GaN, V_Ga-Mg_Ga, charge -1, spin 3/2, about C1 symmetry, nucleus: N with 3 Ga at 1.93 Å, 3.51 Å from the atom with the most spin by HSE06 → ¹⁴N A-tensor eigenvalue of smallest magnitude -0.03 MHz, principal component of A(¹⁴N) with the second-largest magnitude -0.07 MHz, ¹⁴N hyperfine A-tensor eigenvalue with the largest absolute value 36.6 MHz, core contribution to A_iso(¹⁴N) -12.5 MHz
the gas-phase dissociative ionization e⁻ + MoO2I2 → MoOI2 + O⁺ + 2 e⁻ by PBE0-D3(BJ)//ωB97X-D3(BJ) (remark: not checked against measurements) → thermochemical threshold at 0 K 19.63 eV
amorphous HfO2 with 6.7×10¹⁴ OH/cm², reaction [C2H5O]* + Ru(EtCp)2 → EtCp* + [C2H5O]Ru(EtCp) (Ru(EtCp)2 = bis(ethylcyclopentadienyl)ruthenium) at a full inhibitor layer of ethanol (bound by EtOH + OH* → C2H5O* + H2O; 5.9 per nm²), 1.19 nm² supercell, gas pressure 10 Pa by transition-state theory on r2SCAN+rVV10 (remark: not checked against measurements; an inhibitor lifts off the surface, over an unknown barrier; from a constrained structure, not a true saddle; one patch of a glass that a learned potential made; the final products' energy is unknown; with estimated vibrations) → log10(net TOF / s⁻¹) at 150 °C, without competing reactions -50.9, log10(net TOF / s⁻¹) at 250 °C, without competing reactions -41.6, log10(net TOF / s⁻¹) at 350 °C, without competing reactions -35.2
aqueous conversion of [RuO2F2(H2O)] (trigonal bipyramidal, triplet) to [RuOF2(OH)2] (trigonal bipyramidal, singlet), H₂O(l) used to balance the equation by LC-ωPBE-D3(BJ)/SMD//B3LYP-D4 with no outer waters (remark: not checked against measurements) → standard free energy change ΔG° at 25 °C 18.2 kJ/mol